Formula & Symmetry & Theory & R2SCAN gap with the coupling [eV] \\
\hline
HgLiO$_4$P & No. 82 & r²SCAN + spin-orbit coupling & 2.48 \\
Ac$_2$Br$_2$Ge & No. 164 & r²SCAN + spin-orbit coupling & 0.67 \\
BBaCuSe$_3$ & No. 12 & r²SCAN + spin-orbit coupling & 0.97 \\
C15H16FeO2 & P21 & r²SCAN + spin-orbit coupling & 3.16 \\